According to r2SCAN+rVV10, Zr2SiAsTe2 (space group P-4m2, #115) has a total magnetic moment per atom of 0.0 Bohr magnetons per atom. At the r2SCAN+U level, GeVO2 (space group C2/m, #12) shows a total magnetic moment per atom of 0.0 Bohr magnetons per atom.